r2SCAN+rVV10 run on (0001)-oriented α-quartz (SiO2) with 9.7 × 10¹⁴ geminal surface hydroxyls per cm², etch step (*O)2Si(OH)2 + HCOOH(g) → (*O)Si(OCHO)(OH)2 + *OH (HCOOH breaking the Si-O back bond), in-plane cell area of 1.44 nm² finished: length of the new Si-O bond in the product = 1.67 Å, length of the new O-H bond in the product = 0.98 Å